{"compound": "Li4RhO4 (lithium rhodium oxide)", "space_group": "P-1", "method": "DFT-r2SCAN", "electron effective mass along a direction 10° from [100] [mₑ]": 1.1, "effective electron mass at 18° to the [10−1] direction [mₑ]": 2.8, "electron effective mass at 17° from the normal to the ac plane [mₑ]": 10}
{"compound": "Zn2TaMoO6 (zinc tantalum molybdenum oxide)", "space_group": "P21/m", "method": "r²SCAN+U", "effective electron mass at 5° to the [101] direction [mₑ]": 0.78, "effective electron mass at 5° to the [10−1] direction [mₑ]": 1.5, "electron m* (∥ b) [mₑ]": 1.7}
{"compound": "VOF2", "space_group": "P1", "method": "r²SCAN+U", "effective electron mass in the a direction [mₑ]": 0.83, "electron m* (∥ b) [mₑ]": 2.6}
{"compound": "KBiPo2", "space_group": "R-3m", "method": "r²SCAN+rVV10", "effective mass of conduction electrons within the a–b plane [mₑ]": 0.072, "c-axis electron effective mass [mₑ]": 0.59}